vdW-DF2 run on RbKZnGe [Amm2] finished: bulk modulus = 13 GPa
PET-OMat-S (machine-learned potential) run on Rb₂CuAgHfTe₄ [C222] finished: bulk modulus = 18 GPa